{"formula": "double perovskite TaAlSr2O6", "case": "at 5 gigapascals", "xc": "DD-PBE0", "theoretical smallest direct gap [eV]": 5.780}
{"formula": "AlLiK2H6", "sg": "Fm-3m", "case": "(001)-plane biaxial strain: +1.6%", "xc": "HSEsol", "theoretical smallest direct gap [eV]": 3.743}